Formula & Case & Method & d_min(Si–Ru), adsorbate Si to surface Ru [angstrom] & d_min(H–Ru), adsorbate H to surface Ru [angstrom] & Maximum Si-H bond length within the adsorbate [angstrom] \\
\hline
SiH3 adsorbed on Ru(0001) precovered with 1.3 hfac per nm² & 1.59 nm² cell, hfac: hexafluoroacetylacetonate & rev-vdW-DF2 & 2.35 & 1.69 & 1.88 \\